At the HSE06 hybrid DFT level, O_i point defect near the interface of a-Al2O3 on a-In3GaZn2O8 (6.2 Å into amorphous In3GaZn2O8 from interface 2, bonded to 1 In + 2 O at charge +2 and to 2 In + 1 Zn at charge -2) (remark: one site in one model; a metastable level; this method missed its lab check; includes rebonding) shows an E − EV of amorphous In3GaZn2O8 for the vertical +1 → 0 transition of 2.45 eV, a Franck-Condon relaxation energy in charge state 0 after the vertical transition from +1 of 1.41 eV, an E − EV of amorphous In3GaZn2O8 for the vertical 0 → +1 transition of -0.10 eV, a Franck-Condon relaxation energy in charge state +1 after the vertical transition from 0 of 1.13 eV and a 1D configuration coordinate offset ΔQ, charge states +1/0 of 7.7 amu^½ Å.